PET-OMAD-S (machine-learned potential) run on CaAuAs (P63mc, No. 186) finished: formation energy = -0.88 eV/atom
rSCAN run on Cs2AgAuTiS4 (C222, No. 21) finished: formation energy = -1.14 eV/atom